DFT results

crystal	symmetry	system	functional	remark	result
strontium iron tin oxide (Sr2FeSnO6)	P4/mmm, No. 123	-	r2SCAN+U	the magnetic order is undecided	magnetic moment 0.0 Bohr magnetons per atom
Ba3O(CO4)	Pnma, No. 62	-	r2SCAN meta-GGA	-	cell volume per atom 16 A^3/atom
intermetallic Ba2Pd2In(100) slab	C2/c, No. 15	-	r2SCAN meta-GGA	-	work function Φ 2.2 eV
U2W3Si4	P21/c	(010) surface	r2SCAN meta-GGA	-	E_surf 2.1 J m⁻²
high-temperature monoclinic BiPO4	-	-	r2SCAN meta-GGA	-	magnetic moment 0.0 Bohr magnetons per atom
lanthanum erbium chloride (LaErCl6)	P-3, No. 147	-	r2SCAN+rVV10	-	formation energy per atom -2.8 eV per atom
Cs3(HF2)2I	Amm2, No. 38	nonmagnetic calculation	r2SCAN+rVV10	-	cell volume per atom 23 A^3/atom
iridium beryllium silicide (Ir2BeSi)	Fm-3m, No. 225	-	r2SCAN meta-GGA	-	density ρ 14.80 g/cc; formation energy ΔEcp relative to the most competing phases 63 meV per atom; cohesion energy 6.36 eV per atom; DOS(EF) 0.27 per eV per atom
Ta2TcRhAs2	P21/m	(11-1) surface	PET-MAD, on structures that it relaxed and DFT didn't	on (11−1), nearest to Ta and Tc	N2 dissociation final-state energy EFS (adjacent fragments, ML potential energies and geometries) -0.86 eV
CsYZn2Se4	P-3m1	no spin	r2SCAN+rVV10	-	formation energy per atom -1.4 eV per atom
CoPtGa3	P3m1	-	r2SCAN meta-GGA	-	magnetic moment 0.0 Bohr magnetons per atom
B2AsP	Pna21	-	r2SCAN+rVV10	-	magnetic moment 0.0 Bohr magnetons per atom
H in Rh with 10000 ppm Ti at 150 °C	-	-	LDA	-	trap-site binding energy 0.0336 eV; base-10 logarithm of the apparent diffusion coefficient D_app in m² s⁻¹ -13.02; log₁₀ of the apparent Sieverts' constant KS in mol/(m³·√Pa) 0.184; log10 permeability (mol/m/s/Pa^0.5) -12.83
copper beryllium bromide (CuBeBr3)	Pmna, No. 53	Se_Br	r2SCAN+rVV10, against HSE06's band edges	-	depth of the donor charge transition level from the CBM 2.64 eV; acceptor level position above Ev 1.69 eV; depth ΔE of the deepest defect level from the closer of Ec and Ev 1.69 eV
Au3Ag/Au(111) (T = 400 °C, p = 10000 Pa)	-	-	RPBE	-	lowest second-layer exchange energy -0.10 eV; Ea(O + H) 0.76 eV; Ea(OH + H) 0.33 eV
thorium technetium ruthenium phosphide (ThTcRuP2)	I-4m2, No. 119	-	r2SCAN meta-GGA	-	density ρ 9.71 g/cc; formation energy ΔEcp relative to the most competing phases 11 meV per atom; cohesion energy 6.11 eV per atom; DOS(EF) 0.34 per eV per atom